formula & space group & functional & result \\
\hline
hexagonal Sm-Cu-Pb compound SmCuPb & P6$_{3}$/mmc & r2SCAN meta-GGA & ε$_{1}$ at 633 nm -2.2; ε$_{2}$ at 633 nm 15 \\
tetragonal Ta-Nb-Mo-Rh compound TaNbMoRh & P4mm & r2SCAN meta-GGA & minimum Nb–Mo interatomic distance 2.74 Å; minimum Ta–Mo interatomic distance 2.75 Å; minimum Ta–Rh interatomic distance 2.77 Å \\